{"formula": "m-HfO₂", "case": "Si interstitial migration, path: the lowest for long-range travel within one plane, charge +4", "xc": "r2SCAN meta-GGA", "remark": "not checked against measurements", "lowest eigenvalue of the saddle-point elastic dipole tensor relative to the orientation-averaged ground state (positive for lattice expansion) [eV]": -19.9, "middle eigenvalue of ΔP = P_saddle − ⟨P_ground state⟩, with ⟨ ⟩ the average over orientations (positive for lattice expansion) [eV]": 5.0, "largest principal value of the saddle-point elastic dipole tensor relative to the orientationally averaged ground-state dipole tensor (positive for lattice expansion) [eV]": 17.1}
{"formula": "bare TiN(100)", "case": "reaction MoO2Cl2 → MoO2Cl* + Cl* at a full inhibitor layer of pyridine (bound by pyridine → C5H4N* + ½ H2; 4.5 per nm²), less one molecule per cell,, 1.78 nm² cell, gas at 10 Pa", "xc": "transition-state theory on rev-vdW-DF2//r²SCAN+rVV10", "remark": "not checked against measurements; from a constrained structure, not a true saddle; the adsorbed precursor is ionized, so this holds only at about one per cell; the product can fall back, so it assumes a further step that takes 1 s; with estimated vibrations", "common logarithm of the net per-site reaction rate in s⁻¹ at 250 °C, competition from other reactions ignored": -0.4, "common logarithm of the net per-site reaction rate in s⁻¹ at 400 °C, competition from other reactions ignored": -3.5, "common logarithm of the net per-site reaction rate in s⁻¹ at 550 °C, competition from other reactions ignored": -5.4}
{"formula": "low-density amorphous structure of InGaZnO₄ at 5.53 grams per cubic centimetre", "case": "O atom (neighbours Ga at 1.83 Å (which has 4 O), Ga at 1.90 Å (5 O), Zn at 1.97 Å (4 O)), quenched, defect-free, sample ID 4, 1 eV broadening applied, energy calibrant: measured ZnO peak", "xc": "r²SCAN with half a core hole", "remark": "not checked against measurements; a learned potential made the glass", "σ_peak (O K-edge absorption, 1st of 3 peaks) [Mb]": 1.18, "maximum cross-section σ_max of O K-edge absorption peak 2 of 3 [Mb]": 1.15, "O K-edge XANES intensity at the top of peak 3 of 3 (as a cross section) [Mb]": 0.80}
{"formula": "aqueous [InF6]³⁻", "case": "octahedral, singlet", "xc": "B3LYP-D4/C-PCM with no outer waters", "zero-point energy [kJ/mol]": 22.5, "harmonic vibrational wavenumber of the in-phase In–ligand stretch [1/cm]": 437, "coordination number of the In center": 6}
{"formula": "wurtzite BeO", "sg": "P63mc", "case": "Hf on Be's site, charge +2, no free-carrier scattering, 1e20 defects/cm³, averaged over directions", "xc": "PBEsol (partly with r²SCAN force constants) + T-matrix and Boltzmann transport", "remark": "the same calculation in r2SCAN missed its lab check on dopants that give free carriers; the defect's scattering is probably a little low; rough, as a distortion around the defect is nearly unstable", "κL (300 K, defect IFC perturbation only) [W/(m·K)]": 158}
{"formula": "amorphous Si3N4 with 4.3 NH2 and 4.3 NH per nm²", "case": "C atom (bonded to 3 H and O; one of 4 alike) of intact adsorbed Hf(OMe)4, coverage 0.86 per nm²", "xc": "r²SCAN ΔSCF on r²SCAN+rVV10 geometries", "remark": "its lab check passed, but had no case like this; one small patch, and a learned potential made the glass; the surface is metastable, as it has a lower form", "C 1s BE (vs. E_vac of the adsorbate-free surface, one-point calibration to experiment) [eV]": 290.55}
{"formula": "amorphous SiO2 with 4.1 OH per nm²", "case": "bis(cyclopentadienyl)dimethylhafnium adsorbed on a full inhibitor layer of acetic acid (bound by AcOH + OH* → C2H3O2* + H2O; 3.4 per nm²), less one molecule per cell,, 1.45 nm² cell, gas at 10 Pa", "xc": "transition-state theory on r²SCAN+rVV10", "remark": "not checked against measurements; one patch of a glass that a learned potential made; the slab has a lower form; with estimated vibrations", "log10 of the fractional coverage of physisorbed or chemisorbed intact molecules in equilibrium with the gas at 250 °C, not counting reactions": -7.3}
{"formula": "incoming H atom adsorbed on Ir(111) with 5.8 CO per nm² already on the surface", "case": "slab area 1.03 × 10⁻¹⁴ cm² per cell", "xc": "r²SCAN+rVV10//rev-vdW-DF2", "remark": "the same calculation in rev-vdW-DF2 missed its lab check on clean surfaces", "reaction energy of formation from gaseous H₂ [eV]": -0.53, "coverage-induced change in adsorption energy from the clean surface (positive if weaker) [eV]": 0.09}
{"formula": "the reaction RuCl* + H* → Ru* + HCl* on Ru/Si-terminated CsCl-type RuSi(110)", "xc": "RPBE//rev-vdW-DF2", "remark": "this method puts whole depositions too far uphill", "energy of reaction with all species adsorbed separately [eV]": 1.54}
{"formula": "Zr₃NiO", "sg": "#63", "case": "r2SCAN-relaxed structure, a < c < b", "xc": "LAK", "vF (Fermi-surface average) [×10⁵ m/s]": 3.59}
{"formula": "gaseous IrH(CO)4", "case": "name: tetracarbonylhydridoiridium", "xc": "ωB97M-V without VV10//ωB97X-D3(BJ)", "remark": "not checked against measurements", "mean static electronic polarisability [Å^3]": 14.6}
{"formula": "gaseous IrOF3", "case": "name: trifluorooxoiridium", "xc": "PBE0-D3(BJ)//ωB97X-D3(BJ)", "remark": "not checked against measurements", "vertical IE [eV]": 11.67, "adiabatic IE [eV]": 11.26, "vertical EA [eV]": 3.31}
{"formula": "zinc-blende BP", "sg": "F-43m", "case": "Zr on B's site, charge +1, Zr relaxed off the site, no free-carrier scattering, 1e20 defects/cm³", "xc": "HSE06 (partly with r²SCAN force constants) + T-matrix and Boltzmann transport", "remark": "the same calculation in r2SCAN missed its lab check on dopants that give free carriers; from a small supercell, whose images affect the defect strongly", "reduction in lattice thermal conductivity at room temperature [%]": 76, "1/κ_defective − 1/κ_pristine at room temperature [m K/kW]": 5.8}
{"formula": "gas-phase reaction MoCl5(NH3) → MoCl5 + NH3", "xc": "PBE0-D3(BJ)", "length of the Mo-N bond to the dissociating ligand before dissociation [Å]": 2.288, "cumulative Wiberg-Mayer bond order of the leaving ligand to the remaining fragment": 0.38, "relaxed force constant of the breaking bond [N/m]": 114, "q_Bader(leaving ligand) in the reactant [e]": 0.16, "unrelaxed electronic dissociation energy [kJ/mol]": 148}
{"formula": "AlN", "sg": "#186", "case": "ordered alloy with Y substituting for 1 of 8 Al atoms, wurtzite-type, uncharged Al₇YN₈ cell in space group P3m1, [0001] tensile loading with all other stresses relaxed to zero", "xc": "r2SCAN meta-GGA", "strain energy at 1% tensile strain [meV atom⁻¹]": 1.0, "strain energy at 2.5% tensile strain [meV atom⁻¹]": 6.1, "strain energy at 5% tensile strain [meV atom⁻¹]": 24.5, "strain energy at 7.5% tensile strain [meV atom⁻¹]": 54.7, "strain energy at 10% tensile strain [meV atom⁻¹]": 95.3, "strain energy at 12.5% tensile strain [meV atom⁻¹]": 143.7}
{"formula": "the gas-phase dissociative ionization e⁻ + IrH(CO)2 → Ir(CO)2 + H⁺ + 2 e⁻", "xc": "ωB97M-V//ωB97X-D3(BJ)", "remark": "not checked against measurements; includes a large, rough spin-orbit shift", "reaction threshold energy from thermochemistry at 0 K [eV]": 16.11}
{"formula": "tetragonal MoSi₂(112) slab, Si-terminated, with adsorbed atomic Mo", "xc": "RPBE//rev-vdW-DF2", "remark": "the same calculation in rev-vdW-DF2 missed its lab check", "formation energy, Mo(s) reference [eV]": 0.48}
{"formula": "amorphous Ga₂O₃ (a-Ga₂O₃)", "case": "Ga atom (neighbours O at 1.82, 1.83, 1.89 and 1.93 Å; nearest metal Ga at 3.08 Å; 2.25 Å from the defect) at interstitial H (charge 0; as H on metal; nearest metals Ga at 1.8 Å, Ga at 2.2 Å, Ga at 2.6 Å, Ga at 2.8 Å and Ga at 3.4 Å)", "xc": "HSE06 on r²SCAN geometries", "remark": "a learned potential made the glass; this form is never the stable one in HSE06", "s-orbital spin population in the atom's PAW sphere [electrons]": -0.005, "α minus β p-electron population in the atom's PAW sphere [electrons]": -0.008, "l = 2 spin population in the atom's PAW augmentation sphere [electrons]": 0.001}
{"formula": "cleavage of the Si–N bond by HF in water for the Si(CH₃)(OH)₂-NHSiH₃ cluster model of SiCN", "case": "with 3 extra explicit water molecules and 1 M etchant, via an associative route", "xc": "ωB97M-V/SMD//B3LYP-D4", "remark": "this method missed its lab check", "Gibbs free energy of the reactant complex relative to the separated reactants at 25 °C [kJ/mol]": 31.1, "Gibbs free energy of the first transition state (Si-F bond formation) relative to the separated reactants at 25 °C [kJ/mol]": 49.1, "free energy ΔG of the reaction intermediate referenced to infinitely separated reactants (adduct, 25 °C) [kJ/mol]": -3.3, "ΔG of TS2 vs. separated reactants (Si–N cleavage, 25 °C) [kJ/mol]": 3.0, "free energy of the product complex with respect to the isolated reactants at 25 °C [kJ/mol]": -33.0}
{"formula": "polar orthorhombic (Pca21) ZrO2 with Y on 6.25% of the cation sites and compensating vacancies on 1.56% of the O sites", "case": "(111) film at -1% biaxial strain, one quasi-random Zr30Y2O63 cell, uniform polarization reversal with oxygen crossing the cation planes, through Pbcm", "xc": "GGA-PBEsol", "remark": "the same calculation in r2SCAN+rVV10 missed its lab check; real films switch at far lower fields", "intrinsic coercive field from max. dE/dP along the path, forward switching [MV/cm]": 15.2, "intrinsic coercive field from the maximum slope of the switching path, backward [MV/cm]": 14.1}
{"formula": "2×1-reconstructed Si(100) with both atoms of each dimer terminated by one H apiece", "case": "reaction SiCl4 → SiCl3* + Cl* (opening one of the surface's Si-Si bonds), 1.18 nm² of surface per supercell", "xc": "HSE06-D3(BJ)//r²SCAN+rVV10", "remark": "not checked against measurements; other bonds change too", "reaction energy from the separated reactants to the adsorbed products [eV]": -0.41}
{"formula": "bcc Mo(110) roughened by a two-layer-high mound of about one monolayer of its own atoms", "case": "in-plane cell area 112 Å²", "xc": "r²SCAN + Boltzmann transport", "remark": "this method missed its lab check", "1 - p (0 for a specular surface)": 0.768, "⟨Δρ·d⟩ per surface, average over current directions, thick film [μΩ cm nm]": 8.09, "surface-scattering contribution to the resistivity–thickness product per surface, thick-film limit, current along [001] [μΩ cm nm]": 9.43, "surface-scattering contribution to the resistivity–thickness product per surface, thick-film limit, current along [11̄0] [μΩ cm nm]": 6.75}
{"formula": "zinc-blende SiGe", "sg": "F-43m", "case": "interstitial Li, an ordered alloy, in the lowest form on its migration path", "xc": "GGA-PBEsol", "remark": "a rival form or path lies close; not checked against measurements", "relaxation volume for q = +1, EF at the VBM [Å^3]": 7.5, "relaxation volume ΔV_rel of the +1 charge state, Fermi energy at the conduction band edge [Å^3]": 4.4}
{"formula": "H₃O⁺-assisted hydrolysis of Hf(OH)₃–OHf(OH)₃ (a cluster mimicking HfO₂) at the Hf–O bond in water", "case": "no further explicit waters, etchant at 1 mol/L, hydrolysis", "xc": "ωB97M-V/SMD//B3LYP-D4", "remark": "this method missed its lab check; the change with temperature is unreliable; the metal has fewer neighbors than in many solids, so may react far more easily than its film; the metal may hold too few waters; with so few waters the separated reactants lie too high, so the etchant seems too reactive; ωB97M-V's barriers on metals are below measured ones; forms with a further bridge, which can be much lower, were left out", "activation free energy at 80 °C (largest rise from the reactants or any earlier minimum) [kJ/mol]": 68.1, "log10 k (Eyring, per bond, k in s⁻¹, 80 °C, 1 M etchant)": 2.8, "activation free energy at 160 °C (largest rise from the reactants or any earlier minimum) [kJ/mol]": 69.7, "log10 k (Eyring, per bond, k in s⁻¹, 160 °C, 1 M etchant)": 4.5}